rhombohedral FrRb2Ag3P2 in R-3m, No. 166 by r²SCAN+rVV10 -> shortest Ag–P distance 2.45 Å, shortest Rb–P distance 3.45 Å, shortest Fr–Rb distance 3.88 Å
monoclinic NiAuSe4 in P2/m, No. 10 by r2SCAN -> K0 42 GPa
hexagonal HfCuZn in P-6m2, No. 187 by r2SCAN -> density of states at the Fermi level with spin-orbit coupling 0.73 per eV per atom, atomisation energy per atom including spin-orbit effects 3.99 eV per atom
Ba3CuGa2 in C2/c by r2SCAN -> cell volume per atom 33.3 A^3/atom
Ag(HF2)F2 in Cmcm by r²SCAN+rVV10 -> electron effective mass 2.80 m_e
orthorhombic KGaCl4 in Pnma, No. 62 by r²SCAN+rVV10 -> centre of gravity of the occupied Cl 3p states with respect to the top of the valence band -1.10 eV
Na3Bi2CrSe6 in C2/m by r²SCAN+rVV10 -> net magnetic moment μ 0.25 μ_B/atom
C20H18Br2O4 in P-1 by r²SCAN+rVV10 -> formation enthalpy -0.19 eV per atom
tetragonal Nb2NiPd in P4/mmm, No. 123 by r2SCAN -> nearest-neighbour Nb–Nb distance 2.75 Å, shortest Ni–Pd distance 2.75 Å
orthorhombic Mg2AgAl in Amm2, No. 38 by r2SCAN -> width of the photon-energy range with hyperbolic dispersion 0.00 eV, avg. Im ε_inter for λ from 800 to 2500 nm 43
cubic PtAlSn in F-43m, No. 216 by r2SCAN -> wavelength at the reflectance minimum 540 nm, reflectivity at the dip wavelength 25 %
Rh2IrGa4 in Cmmm by r2SCAN -> unscreened Drude plasma energy 4.96 eV, minimum unscreened plasma energy over polarizations 3.48 eV, lowest volume plasmon energy Ep 19.05 eV, solar absorptance of an opaque sample 44 %, daylight transmission at 10 nm thickness 24 %, width of the photon-energy range with hyperbolic dispersion 0.00 eV